DFT results

formula	space group	case	functional	remark	result
F-terminated amorphous Al2O3 (7.2 F nm⁻²)	-	surface F atom (bonded to Al; 0.3 Å above the adsorbate-free surface's top heavy atom) beside intact adsorbed EtSH, surface coverage 0.90 nm⁻²	r2SCAN on r2SCAN+rVV10 geometries	one small patch, and a learned potential made the glass; the surface is metastable, as it has a lower form; a bond of the surface opens	ground-state Bader charge of F -0.86 e; Bader charge of F with the core hole (hole charge included) -0.01 e
monoclinic HfO2	-	interstitial F adjacent to interstitial F (F_i–F_i), charge -2, atom: F with 3 Hf at 2.14 to 2.47 Å and 6 O at 2.25 to 2.60 Å, part of the defect	DFT-r2SCAN	-	ground-state Bader charge of F -0.80 e
α-cristobalite SiO2(101) with 4.9 single silanols per nm²	-	F atom (bonded to Al; accepting 2 H bonds from O) of intact adsorbed AlMe2F, coverage 0.61 per nm²	r2SCAN on r2SCAN+rVV10 geometries	-	ground-state Bader charge of F -0.87 e; Bader charge of F with the core hole (hole charge included) -0.04 e; Bader electrons gained by the adsorbate upon core-hole creation (overestimates the charge transfer) 0.10
clean Mo(110)	-	F atom (bonded to N; one of 3 alike) of intact adsorbed NF3, surface coverage 0.89 nm⁻²	r2SCAN on r2SCAN+rVV10 geometries	at best metastable, as a reacted form is lower	ground-state Bader charge of F -0.30 e; Bader charge of F with the core hole (hole charge included) 0.11 e; Bader electrons gained by the adsorbate upon core-hole creation (overestimates the charge transfer) 0.86; peak-to-peak variation of the initial-state fluorine 1s shift among like atoms 0.10 eV
clean β-Si3N4(10-10) surface	-	F atom (bonded to Si of the surface) of reacted HF (split into F (on Si) and H (on N)), surface coverage 0.76 nm⁻²	r2SCAN on r2SCAN+rVV10 geometries	other products may be lower	ground-state Bader charge of F -0.85 e; Bader charge of F with the core hole (hole charge included) -0.02 e; Bader electrons gained by the adsorbate upon core-hole creation (overestimates the charge transfer) 0.17
H-terminated Si(100)-(2×1) (one H per dimer atom)	-	F atom (bonded to Si of the surface; one of 2 alike) of reacted SF6 (split into F4S (with no bond to the surface) and 2 × F (on Si)), surface coverage 0.85 nm⁻²	r2SCAN on r2SCAN+rVV10 geometries	other products may be lower	ground-state Bader charge of F -0.86 e; Bader charge of F with the core hole (hole charge included) -0.06 e; Bader electrons gained by the adsorbate upon core-hole creation (overestimates the charge transfer) 0.17; peak-to-peak variation of the initial-state fluorine 1s shift among like atoms 0.06 eV
NiSi	#62	interstitial F (F_i) diffusion, on the way F takes a site of Si and pushes that atom out, at the highest saddle for diffusion in three dimensions, F next to 2 Si and 2 Ni	DFT-r2SCAN	-	F Bader charge -0.98 e; fluorine atomic volume V from Bader partitioning 8.7 Å3
TiSi2	#63	interstitial F (F_i) diffusion, F surrounded by 2 Si and 2 Ti at the rate-determining saddle point for three-dimensional diffusion	DFT-r2SCAN	-	F Bader charge -1.03 e; fluorine atomic volume V from Bader partitioning 8.5 Å3
bare TiN (100) substrate	-	F atom (in C4F6; bonded to C; F-C 1.35 Å; one of 2 alike) of reacted octafluorocyclobutane (split into C4F6 (on Ti) and 2 × F (on Ti)), surface coverage 0.86 nm⁻²	r2SCAN on r2SCAN+rVV10 geometries	other products may be lower	ground-state Bader charge of F -0.65 e
non-crystalline InGaZnO4 carrying 6.9 OH per nm² of surface	-	F atom (bonded to W; accepting an H bond from O; one of 4 alike) of intact adsorbed WF6, surface coverage 0.86 nm⁻²	r2SCAN on r2SCAN+rVV10 geometries	one small patch, and a learned potential made the glass; the surface is metastable, as it has a lower form; a bond of the surface opens	ground-state Bader charge of F -0.65 e; Bader charge of F with the core hole (hole charge included) 0.03 e; Bader electrons gained by the adsorbate upon core-hole creation (overestimates the charge transfer) 0.21; peak-to-peak variation of the initial-state fluorine 1s shift among like atoms 0.23 eV